Formula	System	Theory	Remark	Result
Ga2O3 in the amorphous state	O atom (bonded to 3 Ga at 1.87 to 1.93 Å) (the lower in coupling of 2 such), defect-free, quenched sample 1	LAK on r2SCAN geometries	such values missed their lab check; a learned potential made the glass	¹⁷O C_Q 5.39 MHz
amorphous InGaZnO4 (cooled at 270 K/ps)	O atom (bonded to 2 In, 1 Ga and 1 Zn at 1.83 to 2.23 Å), defect-free, quenched sample 6	HSE06 on r2SCAN geometries	such values missed their lab check; a learned potential made the glass; the sign means little, as η is near 1	¹⁷O C_Q 3.07 MHz
amorphous In-Ga-Zn oxide (In:Ga:Zn = 2:1:1)	O atom (bonded to 3 In and 1 Zn; 3.73 Å from the defect) at an O vacancy holding one H (charge -1; as H on metal; the missing O was bonded to 2 In and 1 Ga; nearest metals In at 1.9 Å, Ga at 2.1 Å, In at 2.3 Å, Zn at 2.7 Å and Zn at 3.2 Å)	HSE06 on r2SCAN geometries	such values missed their lab check; a learned potential made the glass; it may ionize in a larger cell; metals trap two of the electrons, and in HSE06 such forms are almost never as stable as charge +1	¹⁷O C_Q -2.39 MHz
amorphous indium gallium zinc oxide with an atomic ratio of In:Ga:Zn = 5:1:3	O atom (bonded to 2 In, 1 Ga and 1 Zn at 1.86 to 2.54 Å), defect-free, quenched sample 3	r²SCAN	such values missed their lab check; a learned potential made the glass	¹⁷O C_Q 3.12 MHz; quadrupolar asymmetry parameter ηQ 0.68